DFT results

We ran r²SCAN on Ag$_{2}$Mn$_{3}$S$_{6}$ (C2/m, #12) and found that its mean net atomic charge of Ag from Bader analysis is 0.53 e, its mean net atomic charge of Mn from Bader analysis is 1.34 e and its mean net atomic charge of S from Bader analysis is -0.85 e. We ran r²SCAN on ordered CaHf$_{0.5}$Ti$_{0.5}$O$_{3}$ (P2$_{1}$/c, #14) and found that its mean net atomic charge of Ca from Bader analysis is 1.60 e, its mean net atomic charge of Hf from Bader analysis is 2.66 e, its mean net atomic charge of Ti from Bader analysis is 2.37 e and its mean net atomic charge of O from Bader analysis is -1.37 e. We ran r2SCAN+rVV10 on C6H9KO8 (P21) and found that its mean net atomic charge of K from Bader analysis is 0.91 e, its mean net atomic charge of H from Bader analysis is 0.38 e, its mean net atomic charge of C from Bader analysis is 0.93 e and its mean net atomic charge of O from Bader analysis is -1.24 e. When Bi2O2ICl (P4mm) is calculated with r2SCAN+rVV10, the mean net atomic charge of Bi from Bader analysis is 1.85 e, the mean net atomic charge of O from Bader analysis is -1.24 e, the mean net atomic charge of I from Bader analysis is -0.52 e and the mean net atomic charge of Cl from Bader analysis is -0.71 e. When C₈H₁₀CdClN₅O₂S₂ (P2₁, No. 4) is calculated with r2SCAN+rVV10, the mean net atomic charge of Cd from Bader analysis is 1.29 e, the mean net atomic charge of C from Bader analysis is 0.58 e, the mean net atomic charge of O from Bader analysis is -1.27 e, the mean net atomic charge of N from Bader analysis is -1.27 e, the mean net atomic charge of H from Bader analysis is 0.31 e and the mean net atomic charge of S from Bader analysis is 0.27 e. We ran r²SCAN on HfVGa (I4/mmm, #139) and found that its mean net atomic charge of Hf from Bader analysis is 1.31 e, its mean net atomic charge of V from Bader analysis is 0.39 e and its mean net atomic charge of Ga from Bader analysis is -1.70 e. When ordered WTe$_{0.5}$S$_{1.5}$ (P-6m2, #187) is calculated with r2SCAN+rVV10, the mean net atomic charge of W from Bader analysis is 1.27 e, the mean net atomic charge of Te from Bader analysis is -0.29 e and the mean net atomic charge of S from Bader analysis is -0.75 e. When Cu$_{2}$HgI$_{3}$Br (Cm, #8) is calculated with r2SCAN+rVV10, the mean net atomic charge of Cu from Bader analysis is 0.42 e, the mean net atomic charge of Hg from Bader analysis is 0.46 e, the mean net atomic charge of I from Bader analysis is -0.27 e and the mean net atomic charge of Br from Bader analysis is -0.48 e. When Fr$_{2}$AgGa$_{3}$F$_{12}$ (R-3m, #166) is calculated with r²SCAN, the mean net atomic charge of Fr from Bader analysis is 0.96 e, the mean net atomic charge of Ag from Bader analysis is 0.81 e, the mean net atomic charge of Ga from Bader analysis is 2.21 e and the mean net atomic charge of F from Bader analysis is -0.78 e. We ran r²SCAN on In$_{5}$Ge (Cmmm, #65) and found that its mean net atomic charge of In from Bader analysis is 0.09 e and its mean net atomic charge of Ge from Bader analysis is -0.46 e. We ran r²SCAN on Mn$_{2}$ZnN (Cmcm, #63) and found that its mean net atomic charge of Mn from Bader analysis is 0.91 e, its mean net atomic charge of Zn from Bader analysis is -0.26 e and its mean net atomic charge of N from Bader analysis is -1.56 e. We ran r²SCAN on YNiSb$_{2}$ (P4/nmm, #129) and found that its mean net atomic charge of Y from Bader analysis is 1.69 e, its mean net atomic charge of Ni from Bader analysis is -0.40 e and its mean net atomic charge of Sb from Bader analysis is -0.64 e. When Cs$_{2}$HgSn$_{3}$Br$_{8}$ (R3m, #160) is calculated with r2SCAN+rVV10, the mean net atomic charge of Cs from Bader analysis is 0.86 e, the mean net atomic charge of Hg from Bader analysis is -0.03 e, the mean net atomic charge of Sn from Bader analysis is 1.20 e and the mean net atomic charge of Br from Bader analysis is -0.66 e. We ran r2SCAN+U on Cs₂UI₅Br (Cm) and found that its mean net atomic charge of Cs from Bader analysis is 0.86 e, its mean net atomic charge of U from Bader analysis is 2.06 e, its mean net atomic charge of I from Bader analysis is -0.63 e and its mean net atomic charge of Br from Bader analysis is -0.65 e. We ran r2SCAN+rVV10 on C$_{5}$H$_{5}$N$_{2}$NaO$_{4}$ (P-1, #2) and found that its mean net atomic charge of Na from Bader analysis is 0.90 e, its mean net atomic charge of C from Bader analysis is 0.46 e, its mean net atomic charge of O from Bader analysis is -0.91 e, its mean net atomic charge of N from Bader analysis is -0.55 e and its mean net atomic charge of H from Bader analysis is 0.31 e. When Co$_{2}$V$_{2}$O$_{5}$(SeO$_{3}$)$_{2}$ (P2$_{1}$/m, #11) is calculated with r2SCAN+U, the mean net atomic charge of Co from Bader analysis is 1.50 e, the mean net atomic charge of V from Bader analysis is 2.28 e, the mean net atomic charge of Se from Bader analysis is 2.12 e and the mean net atomic charge of O from Bader analysis is -1.07 e.